DFT results

Compound; Symmetry; System; Method; Remark; Result; expt.
Ca3Mg2Ag; P4/mmm; Zn substituting for Mg, 1 in 8; r2SCAN meta-GGA; -; "lattice constant a 3.771 Å; lattice constant c 12.00 Å; mean distance from the doped site to its 14 nearest neighbours 3.543 Å; change in volume per atom -2.240 %"; -
ordered MgS0.2Se0.8; Imm2, orthorhombic; -; HSE06 hybrid DFT; -; "lattice constant a 4.164 Å; lattice constant b 20.84 Å; lattice constant c 5.883 Å; density 3.054 g/cm³; mean distance to the nearest neighbour 2.527 Å; mean distance from Se to its 4 nearest neighbours 2.570 Å"; -
AlGaZnS4; I-4, tetragonal; Hg_{Zn} center, on 1 of 5 sublattice sites; HSE06 hybrid DFT; -; "lattice constant a 5.381 Å; lattice constant c 10.41 Å; mean distance from the doped site to its 4 nearest neighbours 2.538 Å; change in volume per atom 1.656 %"; -
LiZr3; I4/mmm; W substituting for Li, 1 in 8; r2SCAN meta-GGA; -; "lattice constant a 4.374 Å; lattice constant c 8.925 Å; mean distance from the doped site to its 12 nearest neighbours 3.065 Å; change in volume per atom 0.217 %"; -
CoF2; Pa-3, cubic; -; r2SCAN meta-GGA; not the ground state; lattice constant a 4.995 Å; -
ordered PbS0.8Te0.2; Immm, orthorhombic; -; r2SCAN meta-GGA; -; "lattice constant a 4.294 Å; lattice constant b 6.130 Å; lattice constant c 21.51 Å; density 7.577 g/cm³; mean distance to the nearest neighbour 2.986 Å; shortest distance between two atoms 2.951 Å"; -
NiHf2; I4/mcm, tetragonal; -; r2SCAN meta-GGA; -; "lattice constant a 6.362 Å; lattice constant c 5.228 Å; density 13.05 g/cm³; mean distance to the nearest neighbour 2.679 Å; mean distance from Ni to its 10 nearest neighbours 2.692 Å"; a = 6.405, c = 5.252 Å
HgAg2GeS3Te; Cm, monoclinic; Bi_{Te} center, on 1 of 4 sublattice sites; r2SCAN meta-GGA; -; "lattice constant a 8.404 Å; lattice constant b 7.995 Å; lattice constant c 7.198 Å; mean distance from the doped site to its 4 nearest neighbours 2.836 Å; change in volume per atom -0.079 %"; -